DFT results

r2SCAN+U predicts that the Bi–Mn exchange defect in orthorhombic bismuth manganite (charge: 0) has an energy to exchange two nearby atoms of 1.92 eV.
r2SCAN gives the Mo–Ti exchange defect in rhombohedral TiMoC2 (R3m, rhombohedral) (charge: 0) an energy to exchange two nearby atoms of 1.65 eV.
r2SCAN predicts that the P–Pd exchange defect in cubic palladium triphosphide (Im-3, cubic) (charge: 0) has an energy to exchange two nearby atoms of 2.18 eV.
r2SCAN predicts that the Sn–Sr exchange defect in orthorhombic strontium stannate (Pnma, orthorhombic) (charge: 0) has an energy to exchange two nearby atoms of 4.60 eV.
r2SCAN+U predicts that the tantalum–vanadium anti-site defect pair in monoclinic TaVO4 (P2/c, monoclinic) (charge: 0) has an energy to exchange two nearby atoms of 0.67 eV.
r2SCAN predicts that the Hf–O exchange defect in m-hafnium oxide (charge: 0) (remark: ends as another defect, in which an exchanged atom lies far from the site that it was given) has an energy to exchange two nearby atoms of 17.83 eV.
r2SCAN gives the C–O exchange defect in monoclinic ZnC4O4·2H2O (C2/c, monoclinic) (charge: 0) (remark: ends as another defect, in which an exchanged atom lies far from the site that it was given) an energy to exchange two nearby atoms of 0.01 eV.
r2SCAN gives the Ga–Ru exchange defect in orthorhombic CaRuGa2 (Pnma, orthorhombic) (charge: 0) an energy to exchange two nearby atoms of 1.41 eV.